Formula & Space group & Case & Theory & Remark & Result \\
\hline
D022 ZrAl3 & I4/mmm & on the lattice of ZrGa3 & DFT-PBEsol & - & DOS near EF (about ±0.2 eV) 0.309 states/eV per atom; direction-averaged Drude plasma frequency 4.697 eV; ħω_p,c 4.393 eV; ρ × λ (directional average) 15.70 10⁻¹⁶ Ω m²; ρλ perpendicular to the c-axis 15.21 10⁻¹⁶ Ω m²; ρλ along the c-axis 16.77 10⁻¹⁶ Ω m² \\
KScHf2O6 (potassium scandium hafnium oxide) & No. 38 & at a pressure of 5 GPa & AM05 & doubtful & effective mass of electrons 2.45 m₀ \\
ordered In0.75Ga0.25Se0.75S0.25 & - & two-dimensional (2D) nanosheet, -2.4% equibiaxial in-plane strain & SevenNet-0 (machine-learned potential) & - & energy relative to the unstrained structure 9.244 meV atom⁻¹; mean normal membrane stress (tension positive) -1.921 N/m \\
Pb8S6SeTe & R-3m & -1.5% uniaxial strain along [0001], other dimensions held & DFT-PBE & - & hole effective mass (harmonic mean over directions) 0.139 m₀; energy relative to the unstrained structure 1.573 meV atom⁻¹; uniaxial stress (tension positive) -1.132 GPa \\
As8S9 & No. 166 & - & DFT-PBE & - & calculated VBM–CBM gap 0.00 eV \\
PbReS2Se2 & No. 156 & at a pressure of 6 GPa & DFT (LDA) & - & DOS near EF (about ±0.2 eV) 0.888 states/eV per atom \\
VNiSi (vanadium nickel silicide) & No. 216 & - & DFT-PBE & - & total magnetic moment per atom 0.30 μB per atom \\
B3N2P & No. 8 & uniaxially strained by +2.4% along [010] & TPSS & - & calculated VBM–CBM gap 1.36 eV \\